Simulation summary

the gas-phase dissociative ionization e⁻ + CoH(cod) → CoH + cod⁺ + 2 e⁻, cod: 1,5-cyclooctadiene by PBE0-D3(BJ)//ωB97X-D3(BJ) (remark: not checked against measurements; a ground state's spin is unsure) → thermochemical threshold E_th(0 K) 10.02 eV
the gas-phase dissociative electron attachment e⁻ + MoF5(hmds) → MoF4(hmds)⁻ + F, hmds: bis(trimethylsilyl)amido by PBE0-D3(BJ)//ωB97X-D3(BJ) (remark: not checked against measurements) → thermochemical threshold E_th(0 K) 0.62 eV
the gas-phase dissociative electron attachment e⁻ + WOCl4(OH2) → WCl4(OH2)⁻ + O by CCSD(T)//ωB97X-D3(BJ) (remark: not checked against measurements; a large triples correction) → thermochemical threshold E_th(0 K) 3.87 eV
gas-phase dissociative electron attachment e⁻ + MoCl2(NCMe) → MoCl(NCMe)⁻ (rearranged) + Cl, NCMe: acetonitrile by r²SCAN-D4//ωB97X-D3(BJ) (remark: not checked against measurements) → thermochemical threshold E_th(0 K) 2.82 eV
the gas-phase dissociative ionization e⁻ + TiF4(NCMe) → TiF4 + MeCN⁺ + 2 e⁻, NCMe: acetonitrile by CCSD(T)//ωB97X-D3(BJ) (remark: not checked against measurements; some of this molecule's thresholds have a large triples correction) → thermochemical threshold E_th(0 K) 12.72 eV
the gas-phase dissociative electron attachment e⁻ + Co(MeCp)(chd) → Co(MeCp)⁻ + chd, chd: 1,3-cyclohexadiene by PBE0-D3(BJ)//ωB97X-D3(BJ) (remark: not checked against measurements) → thermochemical threshold E_th(0 K) 1.72 eV
the gas-phase dissociative ionization e⁻ + HfCl2(OiPr) → HfCl(OiPr) + Cl⁺ + 2 e⁻ by CCSD(T)//ωB97X-D3(BJ) (remark: not checked against measurements; the spin-orbit correction may lower a closed shell slightly too much) → thermochemical threshold E_th(0 K) 17.88 eV
gas-phase ion-pair formation e⁻ + ZrH(vinyl)3 → Zr(vinyl)3⁺ (rearranged) + H⁻ + e⁻ by PBE0-D3(BJ)//ωB97X-D3(BJ) (remark: not checked against measurements) → thermochemical threshold E_th(0 K) 7.73 eV